Simulation summary

We ran LC-ωPBE-D3(BJ)/SMD//B3LYP-D4 on the aqueous oxidation of the Al-Sb bond of AlCl2(H2O)-SbH2 (a cluster model of AlSb) by Br2 (3 further explicit waters, etchant at 1 mol/L, one-step oxidation) (remark: this method missed its lab check; no saddle was found, so a constrained structure stands in for it; includes the metal's uptake of water; the metal may hold too few waters) and found that its Gibbs energy of the transition state relative to the separated reactants (Sb-Br forms, Al-Sb breaks and Br-Br breaks, 25 °C) is 5.6 kJ/mol. When the aqueous oxidation of the Si-Si bond of SiH3-SiH3 (a cluster model of silicon) by H2O2 with H3O⁺ (3 further explicit waters, etchant at 1 mol/L, its parts already together, one-step oxidation) is calculated with r2SCAN-D4/SMD//B3LYP-D4 (remark: this method missed its lab check), the Gibbs energy of the transition state relative to the separated reactants (2 Si-O bonds form, Si-Si breaks, O-O breaks and 2 H transfers, 25 °C) is 98.3 kJ/mol. When hydrolytic cleavage of the indium–oxygen bond of the In2O3 model compound In(OH)2(H2O)-OIn(OH)2(H2O) facilitated by aqueous NH3 (3 further explicit waters, etchant at 1 mol/L, hydrolysis) is calculated with ωB97M-V/SMD//B3LYP-D4 (remark: this method missed its lab check; in ωB97M-V/SMD it lies below a neighboring minimum, so is no barrier from that side; includes the metal's uptake of water; the metal may hold too few waters; forms with a further bridge, which can be much lower, were left out), the Gibbs energy of the transition state relative to the separated reactants (In-O breaks, 25 °C) is -18.7 kJ/mol. We ran ωB97M-V/SMD//B3LYP-D4 on Ge(GeH3)3-H + H2O2 + HF in water, oxidation at the Ge-H bond (cluster model of germanium) (3 further explicit waters, etchant at 1 mol/L, its parts already together, one-step oxidation) (remark: this method missed its lab check; probably too high, as this functional overestimates saddles with a long O-O bond) and found that its Gibbs energy of the transition state relative to the separated reactants (Ge-O forms, H-O forms, Ge-H breaks, O-O breaks and H transfer, 25 °C) is 139.7 kJ/mol. We ran ωB97M-V/SMD//B3LYP-D4 on the aqueous cleavage of the Ti-O bond of TiF3-OTi(OH)3 (a cluster model of TiO2) by OH⁻ (3 further explicit waters, etchant at 1 mol/L, hydrolysis) (remark: this method missed its lab check; no saddle was found, so a constrained structure stands in for it; includes the metal's uptake of water; the metal may hold too few waters; forms with a further bridge, which can be much lower, were left out) and found that its Gibbs energy of the transition state relative to the separated reactants (Ti-O breaks, 25 °C) is -64.6 kJ/mol. We ran r2SCAN-D4/SMD//B3LYP-D4 on Si–Si bond cleavage in the silicon cluster model SiH3-SiH3 by HF in water (1 further explicit water, etchant at 1 mol/L, direct path with no adduct) (remark: this method missed its lab check; a structure keeps a stray imaginary mode) and found that its Gibbs energy of the transition state relative to the separated reactants (Si-F forms, Si-Si breaks and 2 H transfers, 25 °C) is 145.3 kJ/mol.